Computed values

| formula | space group | system | functional | remark | result |
|---|---|---|---|---|---|
| IrGa2 | Cmcm | r2SCAN structure, axes a < c < b | r²SCAN+SOC | - | ballistic-limit conductance per cross-sectional area, current crossing the (001) plane 0.188 ×10¹⁵ S/m²; ballistic-limit conductance per cross-sectional area, current crossing the (100) plane 0.581 ×10¹⁵ S/m²; ballistic-limit conductance per cross-sectional area, current crossing the (010) plane 0.175 ×10¹⁵ S/m²; ballistic-limit conductance per cross-sectional area, current crossing the (110) plane 0.559 ×10¹⁵ S/m²; ballistic-limit conductance per cross-sectional area, current crossing the (101) plane 0.552 ×10¹⁵ S/m²; ballistic-limit conductance per cross-sectional area, current crossing the (011) plane 0.175 ×10¹⁵ S/m² |
| titanium disilicide (TiSi2) | P6_222, hexagonal | shear displacement of 1/3[11-20] across the (0001) slip plane, cut between adjacent atomic planes with a spacing of 2.19 Å | PBEsol on r²SCAN geometries | not checked against measurements | unstable SFE with out-of-plane relaxation only 1478 mJ/m² |
| bond scission in MoO2(NH)* to give MoO2* and NH* on a β-Mo2N(001) slab terminated by Mo and N atoms | - | - | harmonic transition-state theory on r²SCAN+rVV10//rev-vdW-DF2 | the same calculation in rev-vdW-DF2 missed its lab check on barriers | log10(k1/s⁻¹), forward step, T = 200 °C 2.3; log10(k1/s⁻¹), forward step, T = 300 °C 4.1; log10(k1/s⁻¹), forward step, T = 400 °C 5.4; common logarithm of the rate constant of the back reaction in s⁻¹ per site, at 300 °C and unit coverages 1.3 |
| In-Ga-Zn oxide (amorphous, 4:2:3 metal atomic ratio) | - | O atom (bonded to 1 In and 1 Ga; to 1 In, 1 Ga and 1 Zn without the defect; 2.29 Å from the defect) at an O vacancy (charge +2; the missing O was bonded to 2 In, 1 Ga and 1 Zn; nearest metals In at 2.0 Å, Zn at 2.3 Å, Ga at 2.3 Å, In at 2.7 Å and In at 3.4 Å) | r2SCAN | such values missed their lab check; a learned potential made the glass; the structure isn't a minimum in HSE06 | nuclear quadrupole coupling constant C_Q of ¹⁷O 5.99 MHz; ηQ 0.74 |
| SiH(NMe2)3 adsorbed on bare TiN(100) | - | non-dissociative adsorption, θ = 0.86 nm⁻² | vdW-DF2 | - | min. d(H–Ti), adsorbate H to surface Ti 1.90 Å |
| reactant complex of the gas-phase ligand exchange Ir(MeCp)(chd) + AlCl3 → Ir(chd)Cl + Al(MeCp)Cl2 | - | singlet; chd: 1,3-cyclohexadiene | ωB97M-V//ωB97X-D3(BJ) | not checked against measurements | relative enthalpy at 298 K (vs. separated reactants) -68.8 kJ mol⁻¹ |
| In-Ga-Zn oxide (amorphous, 3:1:1 metal atomic ratio) | - | In atom (bonded to 6 O at 2.14 to 2.28 Å), defect-free, melt-quenched sample 2 | LAK on r²SCAN geometries | such values missed their lab check, which had only other elements; a learned potential made the glass | indium-115 quadrupolar coupling C_Q -173 MHz |
| LiMg2Ga | Fm-3m, cubic | r2SCAN-optimized geometry | r²SCAN + Boltzmann transport with a constant mean free path | this method missed its lab check; the bands' parts of the mean Hall coefficient nearly cancel, so unequal scattering could change even its sign | low-field ordinary Hall constant at 295 K (positive if hole-like) 1.24 ×10⁻¹⁰ m³/C |
| amorphous InGaZnO4 with a low mass density of 4.75 g cm⁻³ | - | Ga atom (bonded to 4 O; 3.48 Å from the defect) at interstitial H (charge -1; as a hydroxyl; nearest metals Zn at 2.4 Å, In at 2.6 Å, In at 2.6 Å, In at 2.9 Å and Zn at 3.2 Å) | r2SCAN | not checked against measurements; a learned potential made the glass; it may ionize in a larger cell; metals trap two of the electrons, and in HSE06 such forms are almost never as stable as charge +1; without the cell's charged background, about 0.2 eV higher per unit of positive charge; with the core hole its sign may differ | Ga 1s XPS binding energy shift (initial-state approximation) referenced to the mean of all Ga sites in the defect-free film -0.38 eV; change in the atom's initial-state Ga 1s binding energy on introducing the defect -0.14 eV |
| CH3N(C)CH2CCH2/Ni(111) adsorption system | - | - | rev-vdW-DF2 | this method missed its lab check | ΔEf (vs. CH4(g), NH3(g), H2(g)) 4.99 eV |
| elemental silicon-I | - | complex of a platinum substitutional and a zinc substitutional, μ_tot(q = 0) = 0 μB, μ_tot(q = -1) = 1 μB | HISS | such values missed their lab check | classical (Franck-Condon) emission energy for radiative electron capture at charge 0 0.20 eV; E_opt (vertical), electron photoionization to the conduction band from charge -1 0.54 eV; vertical optical emission energy, defect to valence band, charge -1 before capture 0.88 eV; vertical hole photoionization energy of the defect in charge state 0 1.22 eV |
| amorphous In2O3 | - | In atom (bonded to 6 O; 2.51 Å from the defect) at interstitial H (charge +1; as a hydroxyl; nearest metals In at 2.5 Å, In at 2.5 Å, In at 2.6 Å, In at 2.7 Å and In at 2.8 Å) | LAK on r²SCAN geometries | such values missed their lab check, which had only other elements; a learned potential made the glass | indium-115 quadrupolar coupling C_Q -228 MHz |
| a-InGaO (In:Ga = 3:1) | - | O atom (of a hydroxyl; neighbours In at 2.20 Å (which has 6 O), In at 2.27 Å (6 O), In at 2.37 Å (5 O); H at 0.977 Å; 0.98 Å from the defect) at interstitial H (charge +1; as a hydroxyl; nearest metals In at 2.5 Å, In at 2.7 Å, In at 2.7 Å, In at 2.9 Å and In at 3.2 Å) | r2SCAN | such values missed their lab check; a learned potential made the glass | nuclear quadrupole coupling constant C_Q of ¹⁷O -5.78 MHz; ηQ 0.54 |
| amorphous In-Ga-Zn oxide (In:Ga:Zn = 1:2:1) | - | O atom (bonded to 2 In and 1 Ga; 2.86 Å from the defect) at an O vacancy holding two H (charge +2; as one H on metal and a hydroxyl; the missing O was bonded to 2 In, 1 Ga and 1 Zn; nearest metals Zn at 2.0 Å, Ga at 2.1 Å, In at 2.5 Å, In at 2.9 Å and Ga at 3.2 Å) | r2SCAN | such values missed their lab check; a learned potential made the glass | nuclear quadrupole coupling constant C_Q of ¹⁷O 4.73 MHz; ηQ 0.39 |
| methylated amorphous SiO2 (a model of SiOCH), with 2.8 Si-CH3 and 1.4 OH per nm² | - | full inhibitor layer of phenol (bound by phenol → C6H5O* + H*, opening a bond of the surface), 1.45 nm² cell, 3.4 molecules per nm² | rev-vdW-DF2//r²SCAN+rVV10 | r2SCAN+rVV10 missed its lab check on layers' densities and losses; one patch of a glass that a learned potential made; the layer with a gap isn't in its best packing; the slab may have a lower form; this layer may not form | ΔE_rxn for re-adsorbing the most weakly bound molecule -1.76 eV |
| bare (101) surface of anatase TiO2 | - | ordered monolayer of the carboxylic acid C13H10O2 (R-COOH → RCOO* + H*, R = biphenyl-4-yl, H* on a surface anion), packing density 5.17 molecules/nm², 2 per supercell | rev-vdW-DF2 | not checked against measurements; protons moved, so the layer isn't quite the equation's product | average reaction energy per adsorbate (uncoated surface and gas as reference, negative = favourable) -1.45 eV; grafting energy per unit area from the vapour onto the ungrafted surface (negative = favourable) -7.5 eV/nm² |
| alpha-beryllium monoxide | - | magnesium replacing beryllium, q = -2, n_def = 1 × 10²⁰ cm⁻³, no scattering by free carriers | PBEsol (partly with r²SCAN force constants) + T-matrix and Boltzmann transport | the same calculation in r2SCAN missed its lab check on dopants that give free carriers; the defect's scattering is probably a little low | average rate of phonon scattering by defects at 3 THz 55 ns⁻¹; average rate of phonon scattering by defects at 4 THz 360 ns⁻¹; average rate of phonon scattering by defects at 6 THz 190 ns⁻¹; average rate of phonon scattering by defects at 8 THz 270 ns⁻¹; average rate of phonon scattering by defects at 12 THz 230 ns⁻¹; average rate of phonon scattering by defects at 16 THz 240 ns⁻¹ |
| wurtzite AlN doped with 16.7% Gd on the cation sites | - | (0001) film, -3% biaxial strain, one Al40Gd8N48 SQS | r²SCAN+rVV10 | this method missed its lab check | square of the thickness-mode electromechanical coupling factor kt 2.8 % |
| reaction Ni(dmap)2(g) + 2/3 Si3H8(g) → NiSi2(s) + 2 CH3N(CH3)CH2C(CH3)O(g) + 11/3 H2(g) | - | dmap: 1-dimethylamino-2-propoxide | CCSD(T) with measured sublimation enthalpies and rev-vdW-DF2's formation energy of the solid | - | reaction enthalpy at 298 K -0.33 eV |
| amorphous In-Zn oxide (In:Zn = 1:3) | - | In atom (bonded to 5 O; to 6 O without the defect; 2.66 Å from the defect) at an O vacancy (charge +2; the missing O was bonded to 2 In and 2 Zn; nearest metals Zn at 1.8 Å, Zn at 2.4 Å, In at 2.6 Å, Zn at 2.6 Å and In at 2.7 Å) | r2SCAN | such values missed their lab check, which had only other elements; a learned potential made the glass | indium-115 quadrupolar coupling C_Q 332 MHz; ηQ 0.14 |
| bare Rh(111) surface | - | Si atom (in SiH; bonded to H, and to 3 Rh of the surface) of reacted SiH2I2 (split into SiH (on Rh), H (on Rh) and 2 × I (on Rh)), θ = 1.01 nm⁻² | RPBE ΔSCF on r²SCAN+rVV10 geometries | not checked against measurements; other products may be lower | Si 2p3/2 XPS chemical shift vs. Si bonded to 2 H and 2 I in SiH2I2 vapor with the adsorbate-free surface's work function added -3.75 eV |
| GaN(10-10), initially unterminated, after 1.0 N/nm² were exchanged for 3 Cl each | - | reaction N(surface) + 3/2 Cl2(g) → 3 Cl(surface) + 1/2 N2(g), periodic surface cell, 0.99 nm² in area | r²SCAN+rVV10 | not checked against measurements | average reaction energy from zero to this coverage -6.54 eV |
| gaseous BiPh2 | - | name: diphenylbismuth | PBE0-D3(BJ)//ωB97X-D3(BJ) | not checked against measurements | vertical ionization energy 6.70 eV; adiabatic IE 6.64 eV; EA (vertical) 1.35 eV; adiabatic electron affinity EA_ad 1.45 eV; vertical detachment energy of the anion 1.44 eV |
| ReCl2 + Cl channel of gas-phase ReCl3 dissociation | - | - | CCSD(T)//ωB97X-D3(BJ) | not checked against measurements | 0 K bond dissociation energy 3.14 eV |